A Zn atom (bonded to 4 O; 3.30 Å from the defect) at an O vacancy holding two H (charge 0; as two H on metals; the missing O was bonded to 1 In and 3 Zn; nearest metals Zn at 1.9 Å, In at 2.0 Å, Zn at 2.1 Å, Zn at 2.9 Å and Zn at 3.1 Å) in low-density amorphous InGaZnO4 (4.75 g/cm³) was studied in DFT-r2SCAN (remark: not checked against measurements; a learned potential made the glass; with the core hole its sign may differ), where its initial-state Zn 1s binding energy relative to the average for zinc in the defect-free film equals -0.31 eV and its initial-state Zn 1s core-level binding energy shift relative to the same atom in the defect-free structure equals -0.12 eV.
A Zn atom (bonded to 4 O; to 5 O without the defect; 2.61 Å from the defect) at an O vacancy holding one H (charge +1; as H on metal; the missing O was bonded to 1 In, 1 Ga and 2 Zn; nearest metals Ga at 1.9 Å, Zn at 2.0 Å, In at 2.5 Å, Zn at 2.6 Å and Zn at 3.3 Å) in amorphous 1:1:4 indium-gallium-zinc oxide was studied in DFT-r2SCAN (remark: not checked against measurements; a learned potential made the glass; without the cell's charged background, about 0.2 eV higher per unit of positive charge; with the core hole its sign may differ), where its initial-state Zn 1s binding energy relative to the average for zinc in the defect-free film equals 0.14 eV and its initial-state Zn 1s core-level binding energy shift relative to the same atom in the defect-free structure equals 0.27 eV.
A Zn atom (bonded to 5 O; 3.81 Å from the defect) at an O vacancy holding one H (charge -1; as H on metal; the missing O was bonded to 2 Ga and 1 Zn; nearest metals Ga at 1.8 Å, Zn at 2.0 Å, Ga at 2.4 Å, Zn at 2.5 Å and Zn at 3.1 Å) in amorphous In-Ga-Zn oxide (In:Ga:Zn = 1:3:6) was studied in DFT-r2SCAN (remark: not checked against measurements; a learned potential made the glass; it may ionize in a larger cell; metals trap two of the electrons, and in HSE06 such forms are almost never as stable as charge +1; without the cell's charged background, about 0.2 eV higher per unit of positive charge; with the core hole its sign may differ), where its initial-state Zn 1s binding energy relative to the average for zinc in the defect-free film equals -0.07 eV and its initial-state Zn 1s core-level binding energy shift relative to the same atom in the defect-free structure equals -0.03 eV.
A Zn atom (bonded to 4 O; 3.88 Å from the defect) (the higher in shift of 2 such) at an O vacancy holding one H (charge -1; as H on metal; the missing O was bonded to 4 Zn; nearest metals Zn at 1.8 Å, Zn at 1.8 Å, Zn at 2.2 Å, Zn at 2.7 Å and Zn at 3.3 Å) in gallium zinc oxide (amorphous, 1 Ga per 5 Zn) was studied in DFT-r2SCAN (remark: not checked against measurements; a learned potential made the glass; metals trap two of the electrons, and in HSE06 such forms are almost never as stable as charge +1; without the cell's charged background, about 0.2 eV higher per unit of positive charge; with the core hole its sign may differ), where its initial-state Zn 1s binding energy relative to the average for zinc in the defect-free film equals -0.08 eV and its initial-state Zn 1s core-level binding energy shift relative to the same atom in the defect-free structure equals 0.06 eV.
A Zn atom (bonded to 4 O; 3.27 Å from the defect) at interstitial H (charge -1; as a hydroxyl; nearest metals In at 2.3 Å, Zn at 2.4 Å, Zn at 2.6 Å, In at 2.7 Å and Zn at 2.7 Å) in indium zinc oxide (amorphous, 1 In per 3 Zn) was studied in DFT-r2SCAN (remark: not checked against measurements; a learned potential made the glass; it may ionize in a larger cell; metals trap two of the electrons, and in HSE06 such forms are almost never as stable as charge +1; without the cell's charged background, about 0.2 eV higher per unit of positive charge; with the core hole its sign may differ), where its initial-state Zn 1s binding energy relative to the average for zinc in the defect-free film equals 0.12 eV and its initial-state Zn 1s core-level binding energy shift relative to the same atom in the defect-free structure equals -0.05 eV.